DFT results

- orthorhombic As3Cu4La4P in Imm2: r2SCAN longest P bond length in the first coordination shell 2.336 Å
- orthorhombic AsMoP in Pca2_1, +2% biaxial strain in the (001) plane: r2SCAN longest P bond length in the first coordination shell 2.533 Å, (001) out-of-plane strain -1.304 %